gas-phase ion-pair formation e⁻ + VH(OEt)3 → V(OEt)3⁺ + H⁻ + e⁻ by B2GP-PLYP-D3(BJ)//ωB97X-D3(BJ) (remark: not checked against measurements) → thermochemical threshold energy at 0 K 7.80 eV